EuCuOSe (space group P4/nmm) / DFT (r2SCAN) / quadrupole coupling size (O) 0.114 MHz / highest NQR line (O) 0.034 MHz / field gradient Vzz (Se) -6.19 ×10²¹ V/m² / field gradient's asymmetry (Se) 0.00
Bi(SO4)F (space group Pnma) / hybrid DFT (HSE06) / calculated least direct gap 5.75 eV / calculated band gap with spin-orbit coupling 4.33 eV / calculated least direct gap with spin-orbit coupling 4.36 eV
Rb4US5 (space group I4/m) / r2SCAN+rVV10 / hole mass (along c) 4.5 m_e
HfRh3B (space group Pm-3m) / DFT (r2SCAN) / permittivity at 633 nm (ε1) 8.3 / permittivity at 633 nm (ε2) 15
Li5AgCl6 (space group C2/m) / DFT (r2SCAN) / electron mass (at 8° from [101]) 0.54 m_e / electron mass (along b) 0.61 m_e / electron mass (at 8° from [10−1]) 0.68 m_e
DyTmAg2Se4 (space group Cmm2) / DFT (r2SCAN) / mean electron mass 0.48 m_e
CaCeAg2Br8 (space group P2/m) / r2SCAN+rVV10 / volume 31 Å³/atom
AuSn2S (space group R-3m) / DFT (r2SCAN) / electrons per atom (filled shells, S 3p) 4.5 / band centre from the Fermi level (filled shells, S 3p) -3.97 eV